DFT results

At the r²SCAN level, ScPO4 (#14) shows a calculated minimum direct band gap of 3.819 eV.
At the r²SCAN+SOC level, TlCs4Cl5 (#79) shows an atomic volume of 41.0 Å³/atom.
According to PBEsol, GaSr2PO6 (#225) (remark: doubtful) has a static k value of 21.6.
According to GAM, SiGe2 (Pnnm) has an atomic volume of 17.6 Å³/atom.
At the rev-vdW-DF2 level, L12 SnPt3 (+2% biaxial (001) strain at constant perpendicular cell length) shows a min. optical phonon freq. at Γ (imag. as negative) of 67.47 cm^-1.
According to PBEsol, Pb3SrS4 (#166) (uniaxial [1-100] strain of -1%) has a min. optical phonon freq. at Γ (imag. as negative) of 37.35 cm^-1.
According to vdW-DF-C09, NiMg (#166) has an atomic volume of 14.2 Å³/atom.
According to r²SCAN, Zn2Mg2STeSe2 (#25) has a static k value of 8.4.
According to r²SCAN, BaCuO2 (Cmmm) has a mean density of states in a window of roughly ±0.4 eV centred on EF of 0.204 states/eV per atom and a highest Γ-point phonon frequency of the simulation cell of 434.9 cm^-1.
According to MACE-MPA-0 (machine-learned potential), GaLi3 (#225) has a formation energy of -0.22 eV atom⁻¹.
According to r²SCAN, VSi2 (#70) ((100) in-plane biaxial strain of -0.5%) (remark: without LO-TO splitting) has a top zone-centre optical mode of 489 cm^-1.
According to HISS, Zn2Ag2LaMg (#164) (remark: without LO-TO splitting) has a top zone-centre optical mode of 200 cm^-1.
According to GFN1-xTB (tight binding), In2GaAlAs4 (P3m1) has an atomic volume of 24.6 Å³/atom.
At the r²SCAN level, TlAuYLi (#216) shows a formation energy of -0.59 eV atom⁻¹.
At the r²SCAN level, CaRbCsCl4 (#107) ((001) in-plane biaxial strain of +2.4%) shows a mean high-frequency relative permittivity of 2.369, a mean long-wavelength refractive index of 1.539 and a birefringence n∥ − n⊥ relative to the optic axis of 0.005.
In the lab, unstrained ZnS (sphalerite, F-43m) shows a band gap of 3.6 eV. At the GLLB-SC level, zinc-blende ZnS (#216) (uniaxial [110] strain of +2%) shows a calculated electronic band gap of 3.53 eV.